First-principles data

Formula  Symmetry  System  Theory  Remark  Result
reactant complex of the gas-phase protolysis Rh(CH2CHCH2)3 + CH3C(O)OH → Rh(CH2CHCH2)2(CH3C(O)O) + CH3CHCH2  -  singlet  ωB97M-V//ωB97X-D3(BJ)  not checked against measurements  enthalpy at 298 K relative to the separated reactants -30.7 kJ/mol
tetragonal strontium titanium oxide  -  Tc_Ti defect, charge 0, spin 3/2, about C1 symmetry, nucleus: O with 1 Tc at 1.97 Å, 1 Ti at 1.99 Å and 3 Sr at 2.65 to 2.77 Å, 1.97 Å from the atom with the most spin  PBEsol on HSE06 geometries  some of the distortion may be the host's own  isotropic ¹⁷O hyperfine coupling a 0.46 MHz; axial ¹⁷O hyperfine coupling b (A∥ = a + 2b) 2.95 MHz; quadrupole coupling eQVzz/h of ¹⁷O -2.46 MHz; net spin on the atom (in its Voronoi cell) 0.125 electrons
lanthanum- and silicon-doped Pca2_1 HfO2 with the two dopants on 12.5% and 6.25% of the cation sites respectively and 3.12% of the O sites vacant for charge compensation  -  stress-free, one quasi-random Hf26La4Si2O62 cell, single domain, axis 1 the long one and 3 along the polarization as counted from fluorite  r2SCAN+rVV10  not checked against measurements  elastic constant C11 300 GPa; elastic constant C22 345 GPa; elastic constant C33 332 GPa; elastic constant C23 132 GPa; elastic constant C13 102 GPa; elastic constant C12 137 GPa
amorphous Ga2O3  -  Ga atom (bonded to 5 O; 2.81 Å from the defect) at an O vacancy holding one H (charge -1; as H on metal; the missing O was bonded to 3 Ga; nearest metals Ga at 1.4 Å, Ga at 1.7 Å, Ga at 2.1 Å, Ga at 3.1 Å and Ga at 3.5 Å)  DFT (r2SCAN)  such values missed their lab check; a learned potential made the glass; metals trap two of the electrons  quadrupole coupling C_Q of ⁷¹Ga 20.2 MHz; field-gradient asymmetry η 0.82
nickel segregated at the Cu(111)∥N-terminated wz-AlN(000-1) coincidence interface  -  one solute atom per 0.72 nm², matched at 13:9 surface cells, rotated by 13.9°, AlN strained by -2.2% and -2.2%  DFT (r2SCAN)  not checked against measurements; an idealized interface, with no sites tried inside the AlN; the cell's two interfaces act on each other across the thin layer; the conductor would break within itself first; the fracture surfaces are metastable; includes a transfer of charge that parted faces wouldn't have  free-surface segregation energy from a substitutional site in bulk Cu (negative if bound) (solute on the AlN fracture surface) -1.40 eV
HfZrO4  P-1  Cd on Zr's site, an ordered alloy  r2SCAN with HSE06 band edges + a polaron self-interaction correction  the host's gap may be too narrow; the carriers probably lie mostly on the host's atoms  transition level above valence band (-1/-2) 1.25 eV; transition level below conduction band (-1/-2) 4.12 eV
amorphous oxide with a metal composition of In:Ga:Zn = 3:1:1  -  O atom (neighbours In at 2.12 Å (which has 4 O), In at 2.21 Å (6 O), In at 2.26 Å (5 O), In at 2.27 Å (6 O); 2.71 Å from the defect) at an O vacancy holding one H (charge 0; as H on metal; the missing O was bonded to 3 In; nearest metals In at 2.0 Å, In at 2.1 Å, In at 2.1 Å, Ga at 3.5 Å and In at 3.8 Å)  HSE06 on r2SCAN geometries  not checked against measurements; a learned potential made the glass; it may ionize in a larger cell; this form is never the stable one in HSE06  isotropic ¹⁷O hyperfine coupling -65.6 MHz; principal ¹⁷O hyperfine value (smallest in size) -55.6 MHz; principal ¹⁷O hyperfine value (middle in size) -55.9 MHz; principal ¹⁷O hyperfine value (largest in size) -85.3 MHz
initially bare NiSi(010), in the setting Pnma, whose b is the shortest axis, after adsorbing 0.9 O per nm²  -  1.13 nm² cell  r2SCAN+rVV10  a rebuilt layer, which a real surface needn't reach; the starting surface has a lower form  mean Bader charge (added O bonded to 2 Si) -1.63 e; mean O-Si bond length (added O bonded to 2 Si) 1.700 Å
gaseous SiMe3(SH)  -  name: trimethyl(sulfanyl)silane  G0W0@ωB97X-D3(BJ)//ωB97X-D3(BJ)  -  binding energy of occupied level 7 (counted from the highest, with levels of like energy grouped) 14.7 eV; binding energy of occupied level 8 (counted from the highest, with levels of like energy grouped) 16.0 eV
amorphous In-Zn-O with In:Zn = 1:2  -  O atom (bonded to 1 In and 3 Zn; 2.25 Å from the defect) at interstitial H (charge +1; as a hydroxyl; nearest metals Zn at 2.5 Å, Zn at 2.6 Å, Zn at 2.6 Å, Zn at 2.7 Å and Zn at 2.9 Å)  DFT (r2SCAN)  such values missed their lab check; a learned potential made the glass; the sign means little, as η is near 1  quadrupole coupling C_Q of ¹⁷O -2.19 MHz; field-gradient asymmetry η 1
cubic boron nitride  -  Ba_B defect  DFT (r2SCAN)  this charge state isn't settled  distance from the Ba atom to its nearest neighbour, N (charge +3) 1.98 Å; displacement of the Ba atom from the lattice site (charge +3) 0.23 Å; distance from the Ba atom to its nearest neighbour, N (charge +2) 1.92 Å; displacement of the Ba atom from the lattice site (charge +2) 0.33 Å; distance from the Ba atom to its nearest neighbour, N (charge +1) 1.90 Å; displacement of the Ba atom from the lattice site (charge +1) 0.34 Å
amorphous In-Ga-Zn oxide (In:Ga:Zn = 1:1:2)  -  Ga atom (bonded to 4 O; 3.06 Å from the defect) at interstitial H (charge +1; as a hydroxyl; nearest metals Ga at 2.5 Å, In at 2.7 Å, Zn at 2.7 Å, Zn at 2.7 Å and Zn at 2.9 Å)  HSE06 on r2SCAN geometries  such values missed their lab check; a learned potential made the glass  quadrupole coupling C_Q of ⁷¹Ga 27.5 MHz
gallium(III) arsenide (GaAs)  -  Pd diffusing interstitially, path: the lowest for long-range travel, charge 0  hybrid DFT (HSE06)  a rival form or path lies close; an unconfirmed saddle; the same calculation in r2SCAN missed its lab check  lowest principal value of the saddle's elastic dipole less the ground state's orientation average (positive if it expands the crystal) -3.2 eV; middle principal value of the saddle's elastic dipole less the ground state's orientation average (positive if it expands the crystal) -2.1 eV; highest principal value of the saddle's elastic dipole less the ground state's orientation average (positive if it expands the crystal) -1.2 eV
monoclinic (P21/c) Hf0.5Zr0.5O2 with Ge on 3.12% of the cation sites and Ti on 3.12% of the cation sites  -  stress-free, one quasi-random Hf15Zr15GeTiO64 cell  DFT-PBEsol  not checked against measurements  energy relative to the polar Pca21 phase -55.8 meV per formula unit
polar orthorhombic hafnium dioxide  Pca21, #29  nearest-neighbor C_O–F_O pair, charge +2, spin 1/2, on the O site with 3 Hf at a mean 2.10 Å and the O site with 3 Hf at a mean 2.10 Å, about C1 symmetry, nucleus: O with 4 Hf at 2.12 to 2.23 Å, 4.61 Å from the atom with the most spin  hybrid DFT (HSE06)  the electron may be partly the host's own  principal ¹⁷O hyperfine value (smallest in size) -5.65 MHz; principal ¹⁷O hyperfine value (middle in size) -5.70 MHz; principal ¹⁷O hyperfine value (largest in size) -9.96 MHz; core-polarization part of the isotropic ¹⁷O hyperfine coupling 1.03 MHz
oxidation of the Ge-Sn bond in the GeSn cluster model GeH2(OH)-SnH3 by aqueous peracetic acid  -  3 further explicit waters, etchant at 1 mol/L, one-step oxidation  LC-ωPBE-D3(BJ)/SMD//B3LYP-D4  this method missed its lab check; the change with temperature is unreliable  log10 of the Eyring rate per bond in s⁻¹ (80 °C, 1 mol/L of etchant) -8.0